First-principles data

TiB2 in P6/mmm, Cu on Ti's site, rich limits set by the pure elements or spontaneous vacancies, ignoring other compounds
functional: r2SCAN meta-GGA
remark: not checked against measurements; may not be converged with the cell's size
solution energy (Ti-rich, Cu from bulk Cu): 5.15 eV
solution energy (B-rich, Cu from bulk Cu): 1.79 eV

elementary step RhCl(CO)2* + H* → Rh(CO)2* + HCl* on Al/Rh-terminated RhAl(110)
functional: harmonic transition-state theory on r2SCAN+rVV10//rev-vdW-DF2
remark: the same calculation in rev-vdW-DF2 missed its lab check on barriers; only an estimate, as no saddle converged
log10 of the forward rate constant in s⁻¹ (200 °C, per site at unit coverages): -6.6
log10 of the forward rate constant in s⁻¹ (300 °C, per site at unit coverages): -3.0
log10 of the forward rate constant in s⁻¹ (400 °C, per site at unit coverages): -0.4
log10 of the backward rate constant in s⁻¹ (300 °C, per site at unit coverages): 3.9

amorphous In-Ga-Zn oxide (In:Ga:Zn = 1:1:2), Zn atom (bonded to 4 O; to 5 O without the defect; 2.42 Å from the defect) at interstitial H (charge -1; as a hydroxyl; nearest metals Zn at 2.4 Å, Zn at 2.4 Å, Zn at 2.5 Å, Ga at 2.8 Å and In at 3.0 Å)
functional: HSE06 on r2SCAN geometries
remark: such values missed their lab check; a learned potential made the glass; it may ionize in a larger cell; metals trap two of the electrons, and in HSE06 such forms are almost never as stable as charge +1
quadrupole coupling C_Q of ⁶⁷Zn: 20.5 MHz

β-Si3N4(0001) covered with NH2 (6.0 nm⁻²) and NH (6.0 nm⁻²), band of the scissor of NH2 bonded to Si (3 modes per cell) at the reacting site after the step N-H* + Hf(NEtMe)4 → N-Hf(NEtMe)3* + HNEtMe, 1.5 nm² cell
functional: r2SCAN+rVV10
remark: not checked against measurements; the product may have lower forms
infrared intensity (per cell, field normal to the surface): 55 km/mol

MoSi2 in I4/mmm, free-standing 0.95 nm diameter [110] nanowire, 24 atoms per repeat, as Mo8Si16
functional: r2SCAN meta-GGA
remark: partly reconstructed from the ideal cut; magnetic here, unlike the bulk, perhaps spuriously; functionals differ widely on its moments; another spin state competes
density of states at the Fermi level: 0.563 states/(eV atom)

monoclinic HfO2 in P21/c, #14, Hf_i, charge +4, atom: O with 4 Hf at 1.97 to 2.26 Å, 2.0 Å from the defect
functional: r2SCAN meta-GGA
Bader charge of O (ground state): -1.29 e
change in the Bader charge of O (from the perfect crystal): 0.00 e

gallium-doped zinc blende AlN, 16.7 at.% on the cation sublattice, stress-free, one quasi-random Al40Ga8N48 cell
functional: r2SCAN+rVV10
mean Bader charge of Al: 2.49 e
mean Bader charge of Ga: 1.63 e
mean Bader charge of N: -2.35 e

gas-phase dissociation SnCl2(NMe3) → SnCl2 + NMe3
functional: B2GP-PLYP-D3(BJ)//ωB97X-D3(BJ)
remark: not checked against measurements
bond dissociation energy at 0 K: 1.23 eV

gas-phase reaction TiCl4 → TiCl3 + Cl
functional: a collision-limit estimate on ωB97M-V//PBE0-D3(BJ) with Lindemann falloff
remark: not checked against measurements
log10 of an upper bound on the rate constant in s⁻¹ (300 °C, in 100 Pa of N2): -15.8

breaking of the Ge-Ge bond by HF in aqueous solution (SiGe modeled as the cluster Ge(SiH3)2(OH)-GeH3), 3 further explicit waters, etchant at 1 mol/L, direct path with no adduct
functional: ωB97M-V/SMD//B3LYP-D4
remark: this method missed its lab check
electronic energy of the reactant complex relative to the separated reactants: -37.0 kJ/mol
electronic energy of the transition state relative to the separated reactants (Ge-F forms, Ge-Ge breaks and 4 H transfers): 88.8 kJ/mol
electronic energy of the product complex relative to the separated reactants: -41.2 kJ/mol

clean AlAs(110), reaction CBr4(g) → CBr3* + Br* (dissociative adsorption; CBr3 goes to the As atom and Br to the Al atom) at two bonded surface atoms (bare Al and bare As), 1.36 nm² cell
functional: r2SCAN+rVV10
length of the new C-As bond in the product: 2.02 Å
length of the new Br-Al bond in the product: 2.28 Å

phosphosilicate glass (PSG) with P:Si = 1:8 (Si32P4O74 model), one NH3 molecule
functional: r2SCAN on r2SCAN+rVV10 geometries
remark: not checked against measurements; the glass is a bond-switching model; in some cells a lower path may be missing
barrier to permeation (highest point of the easiest path through the glass, relative to the free gas, median over 5 cells): 0.37 eV
barrier to diffusion (highest point of the easiest path through the glass, relative to the lowest site, median over 5 cells): 1.01 eV

am-InGaZnO4, Zn atom (bonded to 3 O; to 4 O without the defect; 3.97 Å from the defect) at interstitial H (charge -1; as a hydroxyl; nearest metals Ga at 2.3 Å, In at 2.4 Å, Ga at 2.4 Å, Ga at 2.6 Å and In at 3.0 Å)
functional: r2SCAN meta-GGA
remark: such values missed their lab check; a learned potential made the glass; metals trap two of the electrons, and in HSE06 such forms are almost never as stable as charge +1; includes a lasting rearrangement of the glass
quadrupole coupling C_Q of ⁶⁷Zn: -45.9 MHz
field-gradient asymmetry η: 0.74

product complex of the gas-phase oxygen transfer RhCp + N2O → RhOCp + N2, triplet
functional: PBE0-D3(BJ)//ωB97X-D3(BJ)
remark: not checked against measurements
enthalpy at 298 K relative to the separated reactants: -220.2 kJ/mol

the intermediate in the aqueous cleavage of the Si-N bond of Si(NHSiH3)3-NH2 (a cluster model of silicon nitride) by HF2⁻, 3 further explicit waters, etchant at 1 mol/L, associative path; at this point: adduct
functional: B3LYP-D4/C-PCM
Si-N distance (bond to the leaving group): 1.980 Å
Si-F distance (new bond): 1.753 Å
angle between the new bond and the bond to the leaving group: 180 degrees

AlN, N_i, charge -3, atom: N with 5 Al at 1.78 to 2.03 Å, part of the defect
functional: HSE06 ΔSCF on r2SCAN geometries
remark: such values missed their lab check
core-level N 1s binding-energy shift (relative to the perfect crystal): -3.74 eV

Cr on W's site beside an adatom of H in free-standing monolayer 2H-WSe2
functional: r2SCAN+rVV10
remark: the same atoms are lower as another defect; a lower bound, as the guest's own compounds aren't counted; not checked against measurements
formation energy when neutral (W-rich, with Cr from bcc Cr and H from H2 gas): 1.57 eV
formation energy when neutral (Se-rich, with Cr from bcc Cr and H from H2 gas): -0.06 eV

β-Ga2O3:Zr (C2/m, [Zr] = 9.5×10²⁰ cm⁻³, on 2.5% of Ga sites), periodic array of neutral dopants, site beside 6 O, at the undoped r2SCAN lattice, no spin-orbit coupling
functional: LAK on r2SCAN geometries
remark: the same calculation in HSE06 missed its lab check
theoretical change in the band gap on doping (between the host-like band edges): 0.085 eV

CH3Cl adsorbed on Mo(111)
functional: optB88-vdW//rev-vdW-DF2
remark: the same calculation in rev-vdW-DF2 missed its lab check on binding energies
harmonic free energy of adsorption at 10 Pa (200 °C): 0.41 eV
harmonic free energy of adsorption at 10 Pa (300 °C): 0.62 eV
harmonic free energy of adsorption at 10 Pa (400 °C): 0.82 eV

the aqueous cleavage of the Ge-Si bond of Ge(SiH3)(OH)2-SiH3 (a cluster model of SiGe) by HF with H3O⁺, 3 further explicit waters, etchant at 1 mol/L, its parts already together, associative path
functional: ωB97M-V/SMD//B3LYP-D4
remark: this method missed its lab check
electronic energy of the reactant complex relative to the separated reactants: -52.4 kJ/mol
electronic energy of the first transition state relative to the separated reactants (Ge-F forms and H transfer): -40.6 kJ/mol
electronic energy of the first intermediate relative to the separated reactants (adduct): -69.8 kJ/mol
electronic energy of the second transition state relative to the separated reactants (Ge-Si breaks and H transfer): 94.7 kJ/mol
electronic energy of the second intermediate relative to the separated reactants (with the bond broken and a new group on the center): 90.1 kJ/mol
electronic energy of the third transition state relative to the separated reactants (2 H transfers): 98.9 kJ/mol

surface reaction CHNH* → HCN* + H* on the Ni-terminated δ-Ni2Si(100) surface (axes b < a < c)
functional: harmonic transition-state theory on r2SCAN+rVV10//rev-vdW-DF2
remark: the same calculation in rev-vdW-DF2 missed its lab check on barriers
log10 of the forward rate constant in s⁻¹ (200 °C): 0.2
log10 of the forward rate constant in s⁻¹ (300 °C): 2.5
log10 of the forward rate constant in s⁻¹ (400 °C): 4.2
log10 of the backward rate constant in s⁻¹ (300 °C, per site at unit coverages): 4.0

4H-SiC, V_C-V_C pair, on the quasi-cubic site of C and the quasi-cubic site of C, net spin 0 μB at charge 0 and 1 μB at charge -1
functional: HSE06 hybrid DFT
remark: such values missed their lab check
relaxation energy (charge 0, from the geometry of charge -1): 0.48 eV
Huang Rhys factor (charge 0, from the geometry of charge -1): 12
effective phonon energy (charge 0, along the 0/-1 configuration coordinate): 36 meV
relaxation energy (charge -1, from the geometry of charge 0): 0.42 eV
Huang Rhys factor (charge -1, from the geometry of charge 0): 10
effective phonon energy (charge -1, along the 0/-1 configuration coordinate): 35 meV

GaN in P63mc, O on N's site at the I1 stacking fault on (0001), charge +1
functional: r2SCAN meta-GGA
Bader charge of O (on the site nearest the fault plane): -1.34 e
distance from O to its nearest atom (on the site nearest the fault plane): 2.028 Å
Bader charge of O (far from the fault): -1.35 e
distance from O to its nearest atom (far from the fault): 2.028 Å

wurtzite AlN with B on 16.7% of the cation sites, (0001) film at -3% biaxial strain, one quasi-random Al40B8N48 cell, lowest unconstrained path found for polarization reversal in 48 formula units
functional: r2SCAN+rVV10
volume per cation site (at the transition state): 18.89 Å³
c/a ratio (at the transition state): 1.739
theoretical band gap (at the transition state): 4.44 eV